clean Mo(110) surface, surface Mo atom (bonded to H and 10 Mo, and to B of the adsorbate; level with the adsorbate-free surface's top heavy atom; one of 3 alike) beside intact adsorbed BH3, coverage 0.89 per nm² by r2SCAN ΔSCF on r2SCAN+rVV10 geometries (remark: its lab check passed, but had no case like this) → Mo 3d5/2 binding energy (referenced to the Fermi level, calibrated to one measured line) 227.75 eV, Mo 3d5/2 CLS relative to the substrate component -0.15 eV, initial-state contribution to the substrate-referenced molybdenum 3d5/2 binding-energy shift -0.04 eV, relaxation contribution to the Mo 3d5/2 chemical shift with respect to the substrate peak -0.11 eV